DFT results

[r²SCAN+U] orthorhombic Bi2FeSbO8 [Cmmm]: Bi 6s orbital occupancy per atom = 1.4, occupied Bi 6s band centre relative to E_F = -9.14 eV, Bi 6p orbital occupancy per atom = 1.1, occupied Bi 6p band centre relative to E_F = -5.37 eV, Fe 3d orbital occupancy per atom = 5.6, occupied Fe 3d band centre relative to E_F = -6.98 eV
[r²SCAN+rVV10] monoclinic MgAs2 [P2_1/c]: As 4s orbital occupancy per atom = 1.7, occupied As 4s band centre relative to the VBM = -10.73 eV, As 4p orbital occupancy per atom = 3.9, occupied As 4p band centre relative to the VBM = -2.77 eV
[r²SCAN] orthorhombic HfNbRu2 [Pmma]: Hf 5d orbital occupancy per atom = 2.9, occupied Hf 5d band centre relative to E_F = -3.44 eV, Nb 4d orbital occupancy per atom = 4.0, occupied Nb 4d band centre relative to E_F = -3.39 eV, Ru 4d orbital occupancy per atom = 7.3, occupied Ru 4d band centre relative to E_F = -3.34 eV
[r²SCAN] EuPt2As2 [P4/nmm]: Eu 5d orbital occupancy per atom = 1.8, Eu 4f orbital occupancy per atom = 6.8, occupied Eu 4f band centre relative to E_F = -0.42 eV, Pt 5d orbital occupancy per atom = 8.8, occupied Pt 5d band centre relative to E_F = -3.73 eV, As 4s orbital occupancy per atom = 1.6
[r²SCAN+U] triclinic CoV3Sb2(PO4)6 [P1]: Co 3d orbital occupancy per atom = 7.2, occupied Co 3d band centre relative to the VBM = -3.25 eV, V 3d orbital occupancy per atom = 3.0, occupied V 3d band centre relative to the VBM = -3.11 eV, Sb 5s orbital occupancy per atom = 1.7, occupied Sb 5s band centre relative to the VBM = -7.88 eV
[r²SCAN+rVV10] monoclinic RbInP2Se7 [C2]: Se 4p orbital occupancy per atom = 4.4, occupied Se 4p band centre relative to the VBM = -2.31 eV
[r²SCAN] cubic ScTiZnGa [F-43m]: Ga 4s orbital occupancy per atom = 1.3, occupied Ga 4s band centre relative to E_F = -6.98 eV, Ga 4p orbital occupancy per atom = 2.9, occupied Ga 4p band centre relative to E_F = -2.75 eV
[r²SCAN] cubic MgNiRuSn [F-43m]: Ni 3d orbital occupancy per atom = 9.0, occupied Ni 3d band centre relative to E_F = -2.09 eV, Ru 4d orbital occupancy per atom = 7.9, occupied Ru 4d band centre relative to E_F = -2.25 eV, Sn 5s orbital occupancy per atom = 1.4, occupied Sn 5s band centre relative to E_F = -8.81 eV
[r²SCAN] tetragonal Sc2RuGe2 [P4/mbm]: Sc 3d orbital occupancy per atom = 1.9, occupied Sc 3d band centre relative to E_F = -2.13 eV, Ru 4d orbital occupancy per atom = 7.5, occupied Ru 4d band centre relative to E_F = -2.07 eV, Ge 4s orbital occupancy per atom = 1.3, occupied Ge 4s band centre relative to E_F = -9.25 eV
[r²SCAN] V2Se3 [P-1]: V 3d orbital occupancy per atom = 3.7, occupied V 3d band centre relative to E_F = -1.93 eV, Se 4p orbital occupancy per atom = 4.6, occupied Se 4p band centre relative to E_F = -3.34 eV
[r²SCAN+rVV10] monoclinic AgIn2Te3At [Cm]: Ag 4d orbital occupancy per atom = 9.9, occupied Ag 4d band centre relative to the VBM = -3.76 eV, In 5s orbital occupancy per atom = 1.1, occupied In 5s band centre relative to the VBM = -6.23 eV, In 5p orbital occupancy per atom = 1.7, Te 5s orbital occupancy per atom = 1.7
[r²SCAN] cubic Sr3Pt4Sn4 [I-43m]: Pt 5d orbital occupancy per atom = 9.2, occupied Pt 5d band centre relative to E_F = -3.32 eV, Sn 5s orbital occupancy per atom = 1.5, occupied Sn 5s band centre relative to E_F = -7.68 eV, Sn 5p orbital occupancy per atom = 3.0, occupied Sn 5p band centre relative to E_F = -3.08 eV
[r²SCAN] tetragonal La2Pd3CuGa4 [P-4m2]: La 5d orbital occupancy per atom = 2.0, occupied La 5d band centre relative to E_F = -2.42 eV, La 4f orbital occupancy per atom = 0.2, occupied La 4f band centre relative to E_F = -1.79 eV, Pd 4d orbital occupancy per atom = 9.2, occupied Pd 4d band centre relative to E_F = -3.49 eV
[r²SCAN] monoclinic V2RuGe [P2_1/m]: Ge 4p orbital occupancy per atom = 3.0, occupied Ge 4p band centre relative to E_F = -4.23 eV
[r²SCAN+rVV10] BaCuSb3 [Cmcm]: Sb 5p orbital occupancy per atom = 3.7, occupied Sb 5p band centre relative to E_F = -3.04 eV
[r²SCAN] monoclinic CaMgCu [P2_1/c]: Cu 3d orbital occupancy per atom = 9.9, occupied Cu 3d band centre relative to E_F = -3.04 eV
[r²SCAN] monoclinic BaNi2In2 [C2/m]: In 5p orbital occupancy per atom = 2.4, occupied In 5p band centre relative to E_F = -2.54 eV
[r²SCAN] Y5Pt2In [I4/mcm]: In 5p orbital occupancy per atom = 2.8, occupied In 5p band centre relative to E_F = -1.51 eV
[r²SCAN+U] monoclinic Sr2FeMoO6 [C2/m]: Fe 3d orbital occupancy per atom = 5.7, occupied Fe 3d band centre relative to E_F = -6.97 eV, Mo 4d orbital occupancy per atom = 3.5, occupied Mo 4d band centre relative to E_F = -5.55 eV, O 2p orbital occupancy per atom = 5.1, occupied O 2p band centre relative to E_F = -4.20 eV
[r²SCAN] tetragonal MgZrIn2 [I4/mmm]: Zr 4d orbital occupancy per atom = 3.4, occupied Zr 4d band centre relative to E_F = -1.42 eV, In 5s orbital occupancy per atom = 1.2, occupied In 5s band centre relative to E_F = -5.48 eV, In 5p orbital occupancy per atom = 2.3, occupied In 5p band centre relative to E_F = -2.65 eV
[r²SCAN+U+rVV10] trigonal CsScVI6 [P312]: Cs 5p orbital occupancy per atom = 6.0, occupied Cs 5p band centre relative to the VBM = -8.21 eV, Sc 3d orbital occupancy per atom = 1.6, V 3d orbital occupancy per atom = 3.7, occupied V 3d band centre relative to the VBM = -0.71 eV, I 5p orbital occupancy per atom = 5.4
[r²SCAN] orthorhombic Y4NiCu3 [Pmm2]: Y 4d orbital occupancy per atom = 2.2, occupied Y 4d band centre relative to E_F = -1.91 eV, Ni 3d orbital occupancy per atom = 8.9, occupied Ni 3d band centre relative to E_F = -1.81 eV, Cu 3d orbital occupancy per atom = 9.7, occupied Cu 3d band centre relative to E_F = -3.43 eV
[r²SCAN] orthorhombic GaTa2F11 [Ibam]: Ga 4s orbital occupancy per atom = 1.9, occupied Ga 4s band centre relative to the VBM = -0.67 eV, Ga 4p orbital occupancy per atom = 0.3, occupied Ga 4p band centre relative to the VBM = -4.77 eV, Ta 5d orbital occupancy per atom = 2.0, occupied Ta 5d band centre relative to the VBM = -5.77 eV
[r²SCAN] monoclinic Fe2Ni8As [C2/m]: Fe 3d orbital occupancy per atom = 6.6, occupied Fe 3d band centre relative to E_F = -3.53 eV, Ni 3d orbital occupancy per atom = 8.8, occupied Ni 3d band centre relative to E_F = -2.30 eV, As 4s orbital occupancy per atom = 1.7, occupied As 4s band centre relative to E_F = -12.57 eV